zinc-blende GaAs, Si$_\text{As}$–Cu$_\text{Ga}$ complex, in its lowest form at each charge
functional: HSE06
remark: the pair may not be bound; an unsure charge correction; one charge would lose its carrier to a band
pressure coefficient of ε(-2/-3) − E$_{V}$: 20 meV/GPa
pressure dependence of the (-2/-3) level depth below E$_{C}$, d(E$_{C}$ − E$_{T}$)/dP: 97 meV/GPa

hexagonal La2O3 (space group P-3m1), Hf on La's site next to Hf on La's site, in its lowest form at each charge
functional: HSE06
remark: depends on the cell's size; its two charges lie on unlike sites or axes; not checked against measurements
pressure coefficient of ε(+2/0) − E$_{V}$: 3 meV/GPa
pressure dependence of the (+2/0) level depth below E$_{C}$, d(E$_{C}$ − E$_{T}$)/dP: 2 meV/GPa